Calculated properties

## SrBr2 (100) surface (Pnma, #62), 17.3 Å thick film
DFT-PBE results
ionization potential: 6.78 eV

## MgGeO3 (100) surface (C2/m, #12), 5.3 Å thick film
DFT-PBEsol results
surface energy: 0.87 J/m²

## WMoN2 (P3m1, #156)
DFT (LDA) results
lattice constant a: 2.825 Å
lattice constant c: 11.35 Å

## Ta2WMoP4 (Cm, #8), neutral P monovacancy (V_P) (next to 1 Mo, 2 Ta and 3 W), 24-atom supercell, elemental reference states
DFT-PBEsol results
formation energy: 3.75 eV

## Pb2CO3Br2 (P4/mbm), Se substituting for Br (13-fold site), 1 in 8
DFT (LDA) results
calculated widest gap near the Fermi level: 2.088 eV
calculated gap between filled and empty levels: 0.000 eV

## TiGe2O6 (C2/c), (001) surface, 10.5 Å film
hybrid DFT (HSE06) results
calculated smallest direct gap: 4.406 eV

## L10 NiFe (110) surface, 3.5 Å thick film
DFT (r2SCAN) results
density of states within about 0.2 eV of the Fermi level: 0.878 states/eV per atom
spin polarisation near the Fermi level: -74.31 %
largest spin moment on one atom: 3.113 μB

## NaLiAl2O4 (010) surface (C2/m, #12), 5.7 Å thick film
DFT-PBE results
ionization potential: 5.52 eV

## VSi2, (0001) film, about 8 Å thick, with Ta for the outermost V
DFT-PBE results
remark: doubtful
mean distance to the nearest neighbour: 2.520 Å
height between the outermost atoms: 6.551 Å
distance from a replaced site to the nearest atom of the rest of the film: 2.544 Å

## Ga2S2Te (I4_1md, #109), neutral S monovacancy (V_S), 30-atom supercell, elemental reference states
DFT-PBEsol results
formation energy: 2.10 eV

## Ge4Si (C2/m, #12), neutral antisite Si on the Ge sublattice (Si_Ge) (site 4 of 4), 30-atom cell, Si-rich growth conditions
DFT-PBE results
formation energy: 0.05 eV

## Cd2SSe (Pmn21)
Stillinger-Weber (force field) results
volume: 26.2 Å³ per atom

## Ga2Al4PAs5 (Cm, #8), neutral Al monovacancy (V_Al) (site 4 of 4), 36-atom supercell, elemental reference states
AM05 results
remark: doubtful: it includes the strain energy of another functional's geometry
formation energy: 3.79 eV

## alpha-quartz SiO2 (0001) surface (P3_121, #152), 12.7 Å thick film
DFT-PBEsol results
electron affinity: 4.69 eV
expt.: SiO2 (amorphous): electron affinity 0.9 eV (300 K, approximate)

## ZnHfF6 (Fm-3m, #225), Cr incorporated on the Zn sublattice (Cr_Zn), on 1 of 4 sublattice sites
DFT-PBE results
net spin moment of the cell: 4 μB
largest spin moment on one atom: 3.495 μB

## ZrSe2, sheet
PW91 results
ionization potential: 5.57 eV